With rev-vdW-DF2, we obtain for CH3NCH2 adsorbed on Si-terminated ZrSi2(021) (axes c < a < b) (remark: this method missed its lab check on binding energies) an adsorption free energy in the harmonic approximation at 200 °C and 10 Pa of -0.39 eV, an adsorption free energy in the harmonic approximation at 300 °C and 10 Pa of -0.10 eV and an adsorption free energy in the harmonic approximation at 400 °C and 10 Pa of 0.18 eV.